Calculated properties

Q: What does HSE06 hybrid DFT give for CoRhTa2 (No. 123)?
A: The calculated bandgap is 0.00 eV.

Task: estimate the HSE06 hybrid DFT result for Al3Rh2Mn (No. 123) (+0.75% (001) biaxial strain).
Answer: calculated bandgap 0.00 eV

Task: estimate the BEEF-vdW result for ordered NaCl0.75Br0.25 (No. 221).
Answer: atomic volume 24.2 Å3/atom

Task: estimate the DFT (PBEsol) result for SrMg2P2 (P-3m1).
Answer: calculated bandgap 1.33 eV